According to LDA, monoclinic Ba4PI2Br3 (space group Cm) (remark: doubtful: it includes the strain energy of another functional's geometry) has a mixing energy relative to Ba4PI5 and Ba4PBr5 in the C2/m structure of 10.35 meV/atom.
According to LDA, Ba4PI4Br (space group C2/m) (remark: doubtful: it includes the strain energy of another functional's geometry) has a mixing energy relative to Ba4PI5 and Ba4PBr5 in the C2/m structure of 9.861 meV/atom.